Simulation summary

According to r²SCAN, Ag1 Au2 Ba2 (space group Immm) has a bare plasma frequency ωpl of 3.62 eV, a root mean square (RMS) electron velocity on the Fermi surface of 5.36 ×10⁵ m/s, a λ × ρ0 of 21.5 ×10⁻¹⁶ Ω m², a minimum plasma frequency of 3.37 eV, a largest intraband plasma frequency of 3.94 eV and a resistivity–mean free path product along the best axis of 18.1 ×10⁻¹⁶ Ω m².

According to r²SCAN, SrMg5Pd2 (space group Immm) has a bare plasma frequency ωpl of 5.43 eV, a root mean square (RMS) electron velocity on the Fermi surface of 7.05 ×10⁵ m/s, a λ × ρ0 of 12.9 ×10⁻¹⁶ Ω m², a minimum plasma frequency of 5.03 eV, a largest intraband plasma frequency of 5.70 eV and a resistivity–mean free path product along the best axis of 11.7 ×10⁻¹⁶ Ω m².

At the r²SCAN level, LaIrPdSn2 (space group P4/nmm) shows a bare plasma frequency ωpl of 4.20 eV, a root mean square (RMS) electron velocity on the Fermi surface of 5.68 ×10⁵ m/s, a λ × ρ0 of 16.7 ×10⁻¹⁶ Ω m², a minimum plasma frequency of 3.84 eV, a largest intraband plasma frequency of 4.37 eV and a resistivity–mean free path product along the best axis of 15.0 ×10⁻¹⁶ Ω m².

According to r²SCAN, Hf8 Pd3 Zn1 (space group P4/mmm) has a bare plasma frequency ωpl of 3.74 eV, a root mean square (RMS) electron velocity on the Fermi surface of 4.41 ×10⁵ m/s, a λ × ρ0 of 16.2 ×10⁻¹⁶ Ω m², a minimum plasma frequency of 3.13 eV, a largest intraband plasma frequency of 4.02 eV and a resistivity–mean free path product along the best axis of 14.0 ×10⁻¹⁶ Ω m².

At the r²SCAN level, Gd1 Li1 S3 Yb1 (space group C2/m) shows a bare plasma frequency ωpl of 0.91 eV, a root mean square (RMS) electron velocity on the Fermi surface of 1.25 ×10⁵ m/s, a λ × ρ0 of 154 ×10⁻¹⁶ Ω m², a minimum plasma frequency of 0.43 eV, a largest intraband plasma frequency of 1.09 eV and a resistivity–mean free path product along the best axis of 110 ×10⁻¹⁶ Ω m².

At the r²SCAN level, Ca3Ni2Sn3 (space group Cmcm) shows a bare plasma frequency ωpl of 3.35 eV, a root mean square (RMS) electron velocity on the Fermi surface of 3.79 ×10⁵ m/s, a λ × ρ0 of 18.6 ×10⁻¹⁶ Ω m², a minimum plasma frequency of 2.70 eV, a largest intraband plasma frequency of 4.27 eV and a resistivity–mean free path product along the best axis of 12.2 ×10⁻¹⁶ Ω m².

According to r²SCAN, Ga1 La1 Pd1 Pt1 (space group P-3m1) has a bare plasma frequency ωpl of 4.73 eV, a root mean square (RMS) electron velocity on the Fermi surface of 6.24 ×10⁵ m/s, a λ × ρ0 of 14.6 ×10⁻¹⁶ Ω m², a minimum plasma frequency of 3.70 eV, a largest intraband plasma frequency of 5.17 eV and a resistivity–mean free path product along the best axis of 12.6 ×10⁻¹⁶ Ω m².

At the r²SCAN level, Co4 Si1 (space group I4/m) shows a bare plasma frequency ωpl of 6.31 eV, a root mean square (RMS) electron velocity on the Fermi surface of 4.95 ×10⁵ m/s, a λ × ρ0 of 7.97 ×10⁻¹⁶ Ω m², a minimum plasma frequency of 6.18 eV, a largest intraband plasma frequency of 6.57 eV and a resistivity–mean free path product along the best axis of 6.51 ×10⁻¹⁶ Ω m².